DFT results

| Compound | Space group | Functional | Result |
|---|---|---|---|
| CdCl2-type CdBr2 | R-3m | r2SCAN+rVV10 | bulk over shear modulus 2.03; longitudinal sound speed 2.61 km/s; transverse sound speed 1.42 km/s; mean sound speed 1.59 km/s; Debye temperature 154 K; minimum lattice thermal conductivity 0.32 W/(m K) |
| Hf2Ti3Ir | #194 | r²SCAN | nearest neighbours (Ti–Ir) 2.61 Å; nearest neighbours (Hf–Ti) 3.02 Å |
| Mg6GaSn5 | P2/m | r²SCAN | states at the Fermi level per eV per atom of its element (Ga 4s) 0.089; states at the Fermi level per eV per atom of its element (Ga 4p) 0.48; states at the Fermi level per eV per atom of its element (Sn 5s) 0.070; states at the Fermi level per eV per atom of its element (Sn 5p) 0.44 |
| C13H11Cl2NO2S | P-1 | r2SCAN+rVV10 | nearest neighbours (H–N) 1.02 Å; nearest neighbours (C–H) 1.08 Å; nearest neighbours (C–C) 1.38 Å; nearest neighbours (O–S) 1.43 Å; nearest neighbours (C–Cl) 1.73 Å |
| CoAsO2Cl | #11 | r2SCAN+U | largest spin moment within a sphere 2.63 μB |
| K4Ce3VO8 | R-3m | r2SCAN+U | formation energy -2.72 eV per atom |
| SrLaMg2Ni | P4/mmm | r²SCAN | electrons per atom (filled shells, La 5d) 3.1; band centre from the Fermi level (filled shells, La 5d) -1.75 eV; electrons per atom (filled shells, La 4f) 0.2; band centre from the Fermi level (filled shells, La 4f) -1.53 eV; electrons per atom (filled shells, Ni 3d) 9.0; band centre from the Fermi level (filled shells, Ni 3d) -2.26 eV |
| Hf3Zr3Co4 | Amm2 | r²SCAN | nearest neighbours (Hf–Co) 2.57 Å; nearest neighbours (Zr–Co) 2.58 Å |
| AcP3N6 | #72 | r²SCAN | mean Bader basin volume (Ac) 22.4 Å³; mean Bader basin volume (P) 5.3 Å³; mean Bader basin volume (N) 17.7 Å³ |
| CuTiF6 | P-1 | r2SCAN+U | mean Bader basin volume (Cu) 8.6 Å³; mean Bader basin volume (Ti) 6.5 Å³; mean Bader basin volume (F) 14.3 Å³ |
| InGa2MoO6 | #15 | r2SCAN+U | Curie Weiss temperature -20 K |
| CuScTe2 | #12 | r2SCAN+rVV10 | mean electron effective mass 0.71 electron masses |
| Nb9Pt4Ga | #140 | r²SCAN | reflectance (450 nm) 58 %; reflectance (550 nm) 61 %; reflectance (633 nm) 63 %; reflectance (650 nm) 64 % |
| Hf2VAuC | #123 | r²SCAN | formation energy -0.63 eV per atom |
| VIr4Ga3 | #139 | r²SCAN | electrons per atom (filled shells, Ga 4p) 2.3; band centre from the Fermi level (filled shells, Ga 4p) -5.09 eV |
| Al2AsP | #122 | r²SCAN | formation energy -0.68 eV per atom |